| crystal | functional | remark | energy of the most stable site referenced to the pristine-sheet adatom [eV] |
|---|---|---|---|
| one bromine atom on suspended monolayer 1H-WS2 with a single top-side sulfur vacancy | HSE06-D3(BJ) on r2SCAN+rVV10 geometries | barely checked against measurements | -2.01 |